Computed values

1. tetragonal BiAg4Sr2Sb3 in P-4m2, 121Sb Mössbauer resonance: r2SCAN+rVV10 site-averaged isomer shift δIS (rel. to InSb) 0.33 mm/s
2. Ca2RhIr3Sb4 in P-4m2, 121Sb Mössbauer spectrum: r2SCAN site-averaged isomer shift δIS (rel. to InSb) 2.23 mm/s
3. orthorhombic SnBaRb2Sb2 in Pmc21, 121Sb Mössbauer resonance: r2SCAN+rVV10 site-averaged isomer shift δIS (rel. to InSb) 0.35 mm/s
4. orthorhombic ordered InSb0.75P0.25 in Pmm2, 121Sb Mössbauer resonance: r2SCAN+rVV10 site-averaged isomer shift δIS (rel. to InSb) 0.52 mm/s
5. tetragonal CuYbSb2 in P4/nmm, 121Sb Mössbauer resonance: r2SCAN site-averaged isomer shift δIS (rel. to InSb) -0.22 mm/s
6. SnSb2Te3 in P-3m1, 121Sb Mössbauer spectrum: r2SCAN+rVV10 site-averaged isomer shift δIS (rel. to InSb) -4.41 mm/s
7. Ba2Pd3CuSb4 in P-4m2, 121Sb Mössbauer spectrum: r2SCAN site-averaged isomer shift δIS (rel. to InSb) 0.11 mm/s
8. triclinic Ag8Sb5As3S16 in P1, 121Sb Mössbauer resonance: r2SCAN site-averaged isomer shift δIS (rel. to InSb) -5.32 mm/s
9. tetragonal CuLuSb2 in P4/nmm, 121Sb Mössbauer resonance: r2SCAN site-averaged isomer shift δIS (rel. to InSb) 0.18 mm/s
10. Ca2Rh4AgSb3 in P-4m2, 121Sb Mössbauer spectrum: r2SCAN site-averaged isomer shift δIS (rel. to InSb) 1.81 mm/s
11. berthierite (FeSb2S4), 121Sb Mössbauer resonance: r2SCAN site-averaged isomer shift δIS (rel. to InSb) -5.29 mm/s
12. monoclinic BiRh2Hf2Sb in Pm, 121Sb Mössbauer resonance: r2SCAN site-averaged isomer shift δIS (rel. to InSb) 2.72 mm/s
13. tetragonal CuSc2Sb4 in P-4m2, 121Sb Mössbauer resonance: r2SCAN site-averaged isomer shift δIS (rel. to InSb) -0.44 mm/s
14. tetragonal NiDySb2 in P4/nmm, 121Sb Mössbauer resonance: r2SCAN site-averaged isomer shift δIS (rel. to InSb) 0.19 mm/s
15. PtAuSb4 in P21/c, 121Sb Mössbauer spectrum: r2SCAN site-averaged isomer shift δIS (rel. to InSb) -1.30 mm/s
16. rhombohedral Pd3NiSb8 in R-3, 121Sb Mössbauer resonance: r2SCAN site-averaged isomer shift δIS (rel. to InSb) -1.11 mm/s
17. tetragonal Pt3MgBa2Sb4 in P-4m2, 121Sb Mössbauer resonance: r2SCAN+rVV10 site-averaged isomer shift δIS (rel. to InSb) 0.49 mm/s
18. tetragonal Pd15YSb4 in P4/mmm, 121Sb Mössbauer resonance: r2SCAN site-averaged isomer shift δIS (rel. to InSb) 0.57 mm/s
19. tetragonal MnZr8Hf2Sb5 in I422, 121Sb Mössbauer resonance: r2SCAN site-averaged isomer shift δIS (rel. to InSb) 2.35 mm/s
20. monoclinic Fe2Sb3Te in Pm, 121Sb Mössbauer resonance: r2SCAN site-averaged isomer shift δIS (rel. to InSb) -0.46 mm/s
21. tetragonal AgCu3Ca2Sb4 in P-4m2, 121Sb Mössbauer resonance: r2SCAN site-averaged isomer shift δIS (rel. to InSb) 0.17 mm/s
22. tetragonal CuPd4Sr2Sb3 in P-4m2, 121Sb Mössbauer resonance: r2SCAN site-averaged isomer shift δIS (rel. to InSb) 1.39 mm/s
23. Ca3Pt2Sb3 in Cmcm, 121Sb Mössbauer spectrum: r2SCAN site-averaged isomer shift δIS (rel. to InSb) 1.03 mm/s
24. hexagonal ordered PtSb0.75As0.25 in P-6m2, 121Sb Mössbauer resonance: r2SCAN site-averaged isomer shift δIS (rel. to InSb) -0.41 mm/s